crystal  space group  case  theory  electron affinity χ [eV]
RbCuTe3  C2/c  (001) surface, 3.8 Å film  GGA-PBEsol  4.19
cesium strontium tin sulfide (Cs2SrSn2S4)  C2/m  (1 1 0) facet, thickness t = 7.9 Å  BLYP  2.13
CaTaNO2(1 0 0) surface  I4/mcm  thickness t = 5.4 Å  SOGGA  2.50
cesium zinc indium chloride (CsZnInCl6)  P312  (11-20) facet, thickness t = 9.7 Å  r²SCAN  3.57